First-principles data

NiRhAs4 in P21/c / r2SCAN meta-GGA / Fermi-level DOS projected onto Ni 3d orbitals (per eV per Ni atom) 0.18 / Fermi-level DOS projected onto Rh 4d orbitals (per eV per Rh atom) 0.19 / Fermi-level DOS projected onto As 4s orbitals (per eV per As atom) 0.017 / Fermi-level DOS projected onto As 4p orbitals (per eV per As atom) 0.41
Ca4 Ga5 La1 in P4/mmm / r2SCAN meta-GGA / Fermi-level DOS projected onto Ca 3d orbitals (per eV per Ca atom) 0.30 / Fermi-level DOS projected onto La 5d orbitals (per eV per La atom) 0.82 / Fermi-level DOS projected onto La 4f orbitals (per eV per La atom) 0.11 / Fermi-level DOS projected onto Ga 4s orbitals (per eV per Ga atom) 0.039 / Fermi-level DOS projected onto Ga 4p orbitals (per eV per Ga atom) 0.50
Cr1 Hf1 Sb4 in Cm / r2SCAN meta-GGA / Fermi-level DOS projected onto Hf 5d orbitals (per eV per Hf atom) 0.63 / Fermi-level DOS projected onto Cr 3d orbitals (per eV per Cr atom) 0.58 / Fermi-level DOS projected onto Sb 5s orbitals (per eV per Sb atom) 0.027 / Fermi-level DOS projected onto Sb 5p orbitals (per eV per Sb atom) 0.36
Al3 Ga4 In1 La2 in P-4m2 / r2SCAN meta-GGA / Fermi-level DOS projected onto La 5d orbitals (per eV per La atom) 0.63 / Fermi-level DOS projected onto La 4f orbitals (per eV per La atom) 0.16 / Fermi-level DOS projected onto In 5s orbitals (per eV per In atom) 0.079 / Fermi-level DOS projected onto In 5p orbitals (per eV per In atom) 0.14 / Fermi-level DOS projected onto Ga 4s orbitals (per eV per Ga atom) 0.073 / Fermi-level DOS projected onto Ga 4p orbitals (per eV per Ga atom) 0.16
As1 B2 Ca3 Pt9 in P-3m1 / r2SCAN meta-GGA / Fermi-level DOS projected onto Ca 3d orbitals (per eV per Ca atom) 0.15 / Fermi-level DOS projected onto Pt 5d orbitals (per eV per Pt atom) 0.19 / Fermi-level DOS projected onto B 2p orbitals (per eV per B atom) 0.20 / Fermi-level DOS projected onto As 4s orbitals (per eV per As atom) 0.016 / Fermi-level DOS projected onto As 4p orbitals (per eV per As atom) 0.29
SrGa2Sn2 in I4/mmm / r2SCAN meta-GGA / Fermi-level DOS projected onto Sr 4d orbitals (per eV per Sr atom) 0.20 / Fermi-level DOS projected onto Ga 4s orbitals (per eV per Ga atom) 0.058 / Fermi-level DOS projected onto Ga 4p orbitals (per eV per Ga atom) 0.21 / Fermi-level DOS projected onto Sn 5s orbitals (per eV per Sn atom) 0.060 / Fermi-level DOS projected onto Sn 5p orbitals (per eV per Sn atom) 0.33
Ge8 La3 Pd3 in C2/m / r2SCAN meta-GGA / Fermi-level DOS projected onto La 5d orbitals (per eV per La atom) 0.32 / Fermi-level DOS projected onto La 4f orbitals (per eV per La atom) 0.10 / Fermi-level DOS projected onto Pd 4d orbitals (per eV per Pd atom) 0.21 / Fermi-level DOS projected onto Ge 4s orbitals (per eV per Ge atom) 0.057 / Fermi-level DOS projected onto Ge 4p orbitals (per eV per Ge atom) 0.30
Ga1 La3 Pt8 in R3m / r2SCAN meta-GGA / Fermi-level DOS projected onto La 5d orbitals (per eV per La atom) 0.60 / Fermi-level DOS projected onto La 4f orbitals (per eV per La atom) 0.082 / Fermi-level DOS projected onto Pt 5d orbitals (per eV per Pt atom) 0.34 / Fermi-level DOS projected onto Ga 4s orbitals (per eV per Ga atom) 0.070 / Fermi-level DOS projected onto Ga 4p orbitals (per eV per Ga atom) 0.80
La4RhAu3 in Pmm2 / r2SCAN meta-GGA / Fermi-level DOS projected onto La 5d orbitals (per eV per La atom) 0.86 / Fermi-level DOS projected onto La 4f orbitals (per eV per La atom) 0.096 / Fermi-level DOS projected onto Rh 4d orbitals (per eV per Rh atom) 0.20 / Fermi-level DOS projected onto Au 5d orbitals (per eV per Au atom) 0.048
In6 La5 Y1 in Immm / r2SCAN meta-GGA / Fermi-level DOS projected onto La 5d orbitals (per eV per La atom) 0.59 / Fermi-level DOS projected onto La 4f orbitals (per eV per La atom) 0.062 / Fermi-level DOS projected onto Y 4d orbitals (per eV per Y atom) 0.49 / Fermi-level DOS projected onto In 5s orbitals (per eV per In atom) 0.036 / Fermi-level DOS projected onto In 5p orbitals (per eV per In atom) 0.20
Sn1 Ta1 Te2 in P-6m2 / r2SCAN+rVV10 / Fermi-level DOS projected onto Sn 5s orbitals (per eV per Sn atom) 0.090 / Fermi-level DOS projected onto Sn 5p orbitals (per eV per Sn atom) 0.44 / Fermi-level DOS projected onto Ta 5d orbitals (per eV per Ta atom) 1.17 / Fermi-level DOS projected onto Te 5s orbitals (per eV per Te atom) 0.009 / Fermi-level DOS projected onto Te 5p orbitals (per eV per Te atom) 0.17
C1 Ga2 Ru2 Sr1 in P4/mmm / r2SCAN meta-GGA / Fermi-level DOS projected onto Sr 4d orbitals (per eV per Sr atom) 0.17 / Fermi-level DOS projected onto Ru 4d orbitals (per eV per Ru atom) 0.32 / Fermi-level DOS projected onto Ga 4s orbitals (per eV per Ga atom) 0.036 / Fermi-level DOS projected onto Ga 4p orbitals (per eV per Ga atom) 0.18 / Fermi-level DOS projected onto C 2p orbitals (per eV per C atom) 0.078